Simulation summary

(111) face of bare aluminum, ordered monolayer of the carboxylic acid C13H10O2 (R-COOH → RCOO* + ½ H2, R = biphenyl-4-yl), 3.63 molecules per nm², 1 per cell
functional: BEEF-vdW on rev-vdW-DF2 geometries
remark: not checked against measurements; a thicker slab binds a little more weakly
reaction energy per molecule (from the uncoated surface and the gas, negative if favourable): -2.08 eV

initially bare Ir(100), after adsorbing 3.4 S per nm², 1.18 nm² cell
functional: rev-vdW-DF2//r2SCAN+rVV10
remark: r2SCAN+rVV10 missed its lab check on level shifts
work function: 5.39 eV
change in work function from the unmodified surface: -0.41 eV

Ge dangling bond (backed by two Si and one Ge) with added NH2 near the interface of SiO2 on relaxed Si0.25Ge0.75(001), 1.4 Å into the Si0.25Ge0.75 from interface 1
functional: DFT-r2SCAN
remark: one site in one model; the site was built around H, so may be tight; a lower structure may be missing; the passivant also bonds to other atoms; its depth differs with its charge; not checked against measurements
passivation reaction energy (negative if exothermic) exchanging atoms with N2 molecules and H2 molecules (Fermi level at mid-gap of Si0.25Ge0.75): -1.24 eV
passivation reaction energy (negative if exothermic) from NH3, releasing 1/2 H2 (Fermi level at mid-gap of Si0.25Ge0.75): -0.25 eV

diffusion of the Si self-interstitial along the coincidence interface of Si-terminated CoSi2(111) with Ta-terminated WC-type TaN(0001), matched at 7:12 surface cells, rotated by 10.9°, TaN strained by -2.2% and -2.2%
functional: RPBE
remark: the same calculation in r2SCAN missed its lab check; an idealized interface; may depend on the cell's width; the defect's lowest form includes an antisite, and might come apart
segregation energy from the same defect in bulk CoSi2 (negative if bound): -0.71 eV

TiO$_{2}$(101) (anatase, clean surface), F atom (in ClF2; bonded to Cl; F-Cl 1.73 Å) of reacted ClF3 (split into ClF2 (on O) and F (on Ti)), coverage 0.86 per nm²
functional: r2SCAN+rVV10
remark: other products may be lower
height above the adsorbate-free surface's top heavy atom: 3.3 Å

CuAu-I ordered InGaAs$_{2}$, Si–vacancy defect pair (Si$_\text{In}$–V$_\text{In}$), an ordered alloy, in its lowest form at each charge
functional: DFT-HSE06
remark: not checked against measurements
relaxation volume (charge -2, Fermi level at the valence band top): -41.0 Å³
relaxation volume (charge -2, Fermi level at the conduction band bottom): -74.3 Å³
slope of the formation energy with tensile biaxial strain in the (001) plane (charge -2, Fermi level at the valence band top): 231 meV/%
slope of the formation energy with tensile strain under uniaxial stress along [100] of the tetragonal cell (charge -2, Fermi level at the valence band top, minimum over orientations): 104 meV/%
slope of the formation energy with tensile strain under uniaxial stress along [100] of the tetragonal cell (charge -2, Fermi level at the valence band top, maximum over orientations): 122 meV/%

amorphous In-Ga-Zn oxide (In:Ga:Zn = 1:3:2), O atom (bonded to 1 Ga and 2 Zn; to 1 Ga and 3 Zn without the defect; 3.08 Å from the defect) at an O vacancy with one H 3.6 Å away (charge -1; as H on metal; the missing O was bonded to 1 Ga and 3 Zn; the metals nearest to the vacant site are Zn at 1.2 Å, Ga at 1.6 Å, Zn at 2.4 Å, Ga at 3.0 Å and Ga at 3.5 Å)
functional: DFT-r2SCAN
remark: such values missed their lab check; a learned potential made the glass; metals trap two of the electrons, and in HSE06 such forms are almost never as stable as charge +1
quadrupole coupling C_Q of ¹⁷O: 6.10 MHz
field-gradient asymmetry η: 0.14

6-atom Re cluster on the bare GaN(10-10) surface, unreacted with the surface
functional: r2SCAN+rVV10
remark: this method missed its lab check; a larger cell may hold a lower, longer shape; rests on an intact structure that is metastable against reacting with the surface; the flat form isn't level
energy of the heaped or upright form less the flat-lying form: 0.78 eV

SiC [F-43m], Nb on Si's site at the C core of the 30° Shockley partial, Burgers vector 1/6⟨112⟩, line along ⟨110⟩, glide plane (111), core structure: glide set, with its core atoms paired along the line, one defect per 12.3 Å of line
functional: HSE06 on r2SCAN geometries
remark: the same calculation in r2SCAN missed its lab check in Si
binding energy to the dislocation (positive if they attract, charge +1): 0.94 eV

amorphous Ta$_{2}$O$_{5}$ with a surface OH density of 4.7 nm⁻², reaction O-TiCl3* + H2O → O-TiCl2(OH)* + HCl (co-reactant's ligand exchange; following O-H* + TiCl4 → O-TiCl3* + HCl; the grafted Ti is bonded to two O and one OH of the surface), 1.27 nm² cell
functional: transition-state theory on HSE06-D3(BJ)//r2SCAN+rVV10
remark: r2SCAN+rVV10 missed its lab check on barriers; a higher saddle may lie on the way; one patch of a glass that a learned potential made; the barrier may be largely the molecule's release from another site; the products lie above the transition state
log10 of the rate of crossing the barrier in s⁻¹ (from the gas at 1 Torr, per free site, 200 °C): 0.5
log10 of the rate of crossing the barrier in s⁻¹ (from the gas at 1 Torr, per free site, 300 °C): 0.8
log10 of the rate of crossing the barrier in s⁻¹ (from the gas at 1 Torr, per free site, 400 °C): 1.0
log10 of the rate constant of crossing the barrier in s⁻¹ (from the adsorbed state, 100 °C): -0.4
log10 of the rate constant of crossing the barrier in s⁻¹ (from the adsorbed state, 200 °C): 2.3
log10 of the rate constant of crossing the barrier in s⁻¹ (from the adsorbed state, 300 °C): 4.1

polar orthorhombic (Pca21) ZrO$_{2}$ with Ge on 3.12% of the cation sites and Ce on 3.12% of the cation sites, stress-free, one quasi-random Zr30GeCeO64 cell, uniform polarization reversal with oxygen crossing the cation planes, through Pbcm
functional: DFT-PBEsol
remark: not checked against measurements
switching barrier: 136.8 meV per formula unit
energy of the reversed state relative to the start, with the dopants left in place: 1.8 meV per formula unit
spontaneous polarization (half the charge switched along c): 71.7 μC/cm²

bare α-quartz SiO2(0001), closed by siloxane bridges, reaction Sn(NMe2)4 → Sn(NMe2)3* + NMe2* (dissociative adsorption), 1.44 nm² cell
functional: RPBE//r2SCAN+rVV10
remark: r2SCAN+rVV10 missed its lab check on barriers; another bond may react more easily; may be largely strain
reverse barrier: 0.11 eV